Computed values

| compound | method | remark | surface reaction energy ΔE, each adsorbate in its own cell [eV] |
|---|---|---|---|
| SiO_ads → O_ads + Si_ads on RhAl(110), Al/Rh-terminated | optB88-vdW//rev-vdW-DF2 | not checked against measurements | 0.45 |